Computed values

Formula & Space group & System & Functional & Remark & Isotropic ⁶⁹Ga hyperfine coupling a [MHz] & Axial ⁶⁹Ga hyperfine coupling b (A∥ = a + 2b) [MHz] \\
\hline
wurtzite GaN & P63mc & B on Ga's site next to In on Ga's site, charge +1, spin 1/2, about C1 symmetry, nucleus: Ga with 4 N at 1.91 to 1.93 Å, 1.93 Å from the atom with the most spin & DD-PBE0 on HSE06 geometries & the isotropic part lacks core polarization & -93.3 & -0.91 \\